Simulation summary

substitutional Sn on the Ni sublattice at the Σ9 (221)/[1-10] STGB in CsCl-type NiAl, ground-state solute position, one solute per 0.74 nm² of boundary
functional: r2SCAN
shortest Sn-Ni distance from the solute: 2.48 Å
shortest Sn-Al distance from the solute: 2.62 Å
Bader charge of the Sn solute: -1.07 e
Voronoi volume of the Sn solute: 14.8 Å³